DFT results

At the SG4 level, Yb₂O₂S in P3̄m1 (under an applied pressure of 12 GPa) (remark: doubtful) shows an electron effective mass m* of 0.63 m0.
According to DFT (r2SCAN), ZnSnSe in R3m (remark: doubtful: it relaxed to a cell whose proportions differ from the given one's by over 8%) has an electron effective mass m* of 0.36 m0.
According to hybrid DFT (HSE06), CuMgAlSe₃ in Cm (same cell size and shape as CuCdAlSe₃) has a calculated Eg^dir of 1.818 eV.
According to MACE-MPA-0 (machine-learned potential), CdAl2C in P63/mmc has a second-order elastic constant C44 of 12.32 GPa, a Poisson's ratio from the Hill-averaged bulk and shear moduli of 0.347, a polycrystalline longitudinal elastic wave velocity vl of 5.028 km s⁻¹, a S-wave velocity of the polycrystalline material of 2.435 km s⁻¹ and an elastic-constant Debye temperature TD of 332.5 K.